Computed values

[transition-state theory on ωB97M-V//r²SCAN+rVV10] methylated a-SiO2 representing SiOCH, with surface densities of 2.8 nm⁻² for Si-CH3 and 1.4 nm⁻² for OH, reaction O-H* + SiMe2Cl2 → O-SiMe2Cl* + HCl (SiMe2Cl2 = dichlorodimethylsilane), A = 1.45 nm², P = 10 Pa (remark: not checked against measurements; one patch of a glass that a learned potential made; the slab may have a lower form): EA (Arrhenius) for volatile product desorption at 250 °C = 0.22 eV, decadic logarithm of the rate constant for release of the gaseous product from the surface in s⁻¹ at 250 °C = 12.5